Calculated properties

[r²SCAN+rVV10] orthorhombic ZrCu2BaSe4 (#23): minimum copper–selenium bond distance d_min = 2.30 Å, minimum zirconium–selenium bond distance d_min = 2.55 Å, minimum barium–selenium bond distance d_min = 3.37 Å
[hybrid DFT (HSE06)] tetragonal Tl2MnSiPo4 (#121): computed band gap = 0.52 eV